Simulation summary

compound	space group	system	method	remark	surface energy σ [J m-2]
W$_2$Cr(0 0 1) surface	Cmcm	t$_{film}$ = 6.5 Å	DFT-LDA	doubtful: it includes the strain energy of another functional's geometry	3.6